LDA on r2SCAN+rVV10 geometries predicts that a free-standing (001) film of 10 cation layers cut from rutile (P42/mnm) TiO2 (2×2 cell, with 4 HF taken up on each face per 84 Å² cell) (remark: not checked against measurements) has a specific surface energy (mean of both faces, relative to the crystal and free HF at 0 K) of -0.05 J/m^2 and an energy of adsorption on the initially bare film, per HF (negative when energetically favoured) of -2.143 eV. LDA on r2SCAN+rVV10 geometries gives a free-standing (0001) film of 4 cation layers cut from hexagonal (P-3m1) La2O3 (indexed on a 3.9 × 3.9 × 6.1 Å cell, 2×2 cell, with 2 × (O added as a peroxide) on each face per 53 Å² cell) (remark: not checked against measurements) a specific surface energy (mean of both faces, relative to the crystal and free O2 at 0 K) of 0.73 J/m^2, an energy relative to bulk hexagonal (P-3m1) phase and free O2 at 0 K of 303.6 meV per cation, an E_ads per O bound as peroxide (vs. bare film + O2, negative if favorable) of -0.397 eV and a vacuum-level difference ΔE_vac between the two sides (absolute value) of 0.00 eV.